First-principles data

Calculations on Lu1 Mg1 Ni2 P2 (space group P-3m1) (on the lattice of MgLaNi2P2) with r2SCAN meta-GGA yield a mean density of states in a window of roughly ±0.2 eV centred on E<sub>F</sub> of 0.593 states/eV per atom, a polarization-averaged intraband plasma energy of 3.950 eV, a Drude ħω_p (ab-plane component) of 4.350 eV, a Drude ħω_p (c-axis component) of 2.993 eV, a (ρλ)_avg over directions of 14.25 10⁻¹⁶ Ω m² and an in-plane ρλ product of 12.88 10⁻¹⁶ Ω m².
Calculations on Al1 Ga1 O3 (space group Pmn2<sub>1</sub>) with HSE06 hybrid DFT yield an enthalpy of formation of -2.45 eV atom⁻¹.